{"compound": "CdZn2PBr3", "space_group": "Pm", "method": "r²SCAN+rVV10", "distance to the convex hull [meV atom⁻¹]": 24, "cohesive energy per atom [eV/atom]": 2.55, "crystallographic density Dx [g cm⁻³]": 4.52}